DFT results

Calculations on La2CeYN4 in P2/m with r²SCAN yield a width of the energy range where the principal components of Re ε differ in sign of 0.00 eV and an absorptive part ε2 of the interband dielectric function averaged from 800 to 2500 nm of 8.5.